BaHgS2 [Pa-3], neutral Hg vacancy by r2SCAN+rVV10 -> total magnetic moment difference (cell with one vacancy minus perfect cell) 2 μB